{"compound": "LiAlO2", "space_group": "C2/m", "method": "DFT (r2SCAN)", "shear modulus [GPa]": 142.8, "modulus of elasticity in tension [GPa]": 336}
{"compound": "Na3Ag2Te2I", "space_group": "R-3m, #166", "method": "r²SCAN+rVV10", "shear modulus [GPa]": 13, "modulus of elasticity in tension [GPa]": 33}
{"compound": "Ta3Mo2C4", "space_group": "R-3m, #166", "method": "DFT (r2SCAN)", "shear modulus [GPa]": 167.3, "modulus of elasticity in tension [GPa]": 426}
{"compound": "Ta5ReOs4", "space_group": "R-3m", "system": "no spin", "method": "DFT (PBE)", "shear modulus [GPa]": 50, "modulus of elasticity in tension [GPa]": 140}
{"compound": "BaSi2O5", "space_group": "P-3", "method": "r²SCAN+rVV10", "shear modulus [GPa]": 18, "modulus of elasticity in tension [GPa]": 48}
{"compound": "Zr2Al3C4", "space_group": "P-6m2", "method": "DFT (r2SCAN)", "shear modulus [GPa]": 91, "modulus of elasticity in tension [GPa]": 237, "experiment": "Zr2Al3C4 (P63mc): shear modulus 152 GPa (ceramic), Young's modulus 362 GPa (ceramic)"}
{"compound": "Rb2NaAu3Bi2", "space_group": "P21/m", "method": "r²SCAN+rVV10", "shear modulus [GPa]": 9, "modulus of elasticity in tension [GPa]": 24}
{"compound": "Cu3Mo4Te8Br3", "space_group": "R3, #146", "method": "DFT (r2SCAN)", "shear modulus [GPa]": 16, "modulus of elasticity in tension [GPa]": 44}
{"compound": "Hf2BTe MAX phase", "method": "DFT (PBE)", "shear modulus [GPa]": 86, "modulus of elasticity in tension [GPa]": 209}
{"compound": "Na2Mo5O4N5", "space_group": "P4/mmm", "method": "DFT (PBE)", "shear modulus [GPa]": 90, "modulus of elasticity in tension [GPa]": 234}
{"compound": "VCr2Si", "space_group": "Fm-3m", "method": "DFT (r2SCAN)", "shear modulus [GPa]": 132, "modulus of elasticity in tension [GPa]": 321}
{"compound": "Ti3Fe3Si2B", "space_group": "P-62m, #189", "method": "DFT (r2SCAN)", "shear modulus [GPa]": 130, "modulus of elasticity in tension [GPa]": 309}
{"compound": "Gd2Cu2Cd", "space_group": "P4/mbm", "method": "DFT (r2SCAN)", "shear modulus [GPa]": 28, "modulus of elasticity in tension [GPa]": 75}
{"compound": "potassium hexafluorophosphate", "space_group": "R-3, #148", "method": "DFT (r2SCAN)", "shear modulus [GPa]": 11, "modulus of elasticity in tension [GPa]": 29}
{"compound": "TiMoS2", "space_group": "P-3m1, #164", "method": "DFT (PBE)", "shear modulus [GPa]": 106, "modulus of elasticity in tension [GPa]": 263}
{"compound": "GdInF6", "space_group": "P21/m, #11", "method": "DFT (r2SCAN)", "shear modulus [GPa]": 42, "modulus of elasticity in tension [GPa]": 107}
{"compound": "NaInS2", "space_group": "R-3m, #166", "method": "DFT (r2SCAN)", "shear modulus [GPa]": 33, "modulus of elasticity in tension [GPa]": 82}
{"compound": "NiPdS2", "space_group": "P-4m2", "method": "DFT (r2SCAN)", "shear modulus [GPa]": 22, "modulus of elasticity in tension [GPa]": 63}
{"compound": "hexagonal antiperovskite Ba3BiN", "method": "r²SCAN+rVV10", "shear modulus [GPa]": 17, "modulus of elasticity in tension [GPa]": 42}
{"compound": "Zr2PTe2", "space_group": "R-3m, #166", "method": "DFT (r2SCAN)", "shear modulus [GPa]": 23, "modulus of elasticity in tension [GPa]": 56}
{"compound": "GdRh3B2", "space_group": "P6/mmm, #191", "method": "DFT (r2SCAN)", "shear modulus [GPa]": 68.5, "modulus of elasticity in tension [GPa]": 186}
{"compound": "WRh3", "space_group": "P63/mmc, #194", "method": "DFT (r2SCAN)", "shear modulus [GPa]": 148, "modulus of elasticity in tension [GPa]": 383}
{"compound": "CaTi2O5", "space_group": "Pmmn, #59", "method": "DFT (r2SCAN)", "shear modulus [GPa]": 47, "modulus of elasticity in tension [GPa]": 117}
{"compound": "RbPb2Lu4Te3", "space_group": "R-3m, #166", "method": "DFT (r2SCAN)", "shear modulus [GPa]": 20, "modulus of elasticity in tension [GPa]": 52}